[r2SCAN-D4//rev-vdW-DF2] sublimation 1/3 Au3(C5HF6N2)3(s) → AuC5F6HN2(g) (C5HF6N2 has SMILES FC(F)(F)c1cc(C(F)(F)F)[n-]n1), molecular crystal, space group P-1, Z = 2 in the primitive cell (remark: the same calculation in rev-vdW-DF2 missed its lab check on differences between like compounds): static sublimation energy (no vibrations) = 327.6 kJ/mol, sublimation enthalpy at 298 K (estimated as the static energy minus 2RT) = 322.6 kJ/mol
[r2SCAN-D4//rev-vdW-DF2] solid Fe(C9H10BN6)2 (C9H10BN6 has SMILES c1cnn([BH-](n2cccn2)n2cccn2)c1), molecular crystal, space group P42/ncm, Z = 4 in the primitive cell (remark: the same calculation in rev-vdW-DF2 missed its lab check on differences between like compounds): static sublimation energy (no vibrations) = 138.3 kJ/mol, sublimation enthalpy at 298 K = 134.5 kJ/mol, D4 dispersion part of the static sublimation energy = 102.6 kJ/mol
[rev-vdW-DF2] solid La(C12H22NO2)3 (C12H22NO2 has SMILES CCC(C=C([O-])C(C)(C)C)=NCCOC), hypothetical molecular crystal isostructural with its neodymium counterpart, space group P-1, 2 formula units per primitive cell (remark: this method missed its lab check on differences between like compounds; this functional's sublimation energies depend on the pseudopotentials): static sublimation energy (no vibrations) = 186.7 kJ/mol, sublimation enthalpy at 298 K (estimated as the static energy minus 2RT) = 181.7 kJ/mol, energy to separate the crystal into unrelaxed molecules = 200.4 kJ/mol, energy change of a free molecule on relaxing from its shape in the crystal = -13.7 kJ/mol
[rev-vdW-DF2] sublimation Ce2(OtBu)8(s) → Ce2(OtBu)8(g), molecular crystal, space group P21/c, Z = 2 in the primitive cell (remark: this method missed its lab check on differences between like compounds; this functional's sublimation energies depend on the pseudopotentials): static sublimation energy (no vibrations) = 167.8 kJ/mol, sublimation enthalpy at 298 K = 165.1 kJ/mol, energy to separate the crystal into unrelaxed molecules = 170.8 kJ/mol, energy change of a free molecule on relaxing from its shape in the crystal = -3.0 kJ/mol